According to GGA-PBEsol, the band of the bend of OH bonded to Si (mixed with the Si-O stretch of OH bonded to Si; motion of the slab's own bonds; the lower in wavenumber of 2 such; 2 modes per cell) at the reacting site after the step O-H* + O-Ru(C5H5)* → (O)2Ru* + CpH (earlier: RuCp2 binds at O-H and loses Cp as CpH) on amorphous SiO₂ surface carrying 4.1 × 10¹⁴ OH/cm² (A_cell = 1.5 nm²) (remark: not checked against measurements; one small patch, and a learned potential made the glass; the product may have lower forms) has a per-cell infrared absorption intensity for light polarized normal to the surface of 110 km/mol.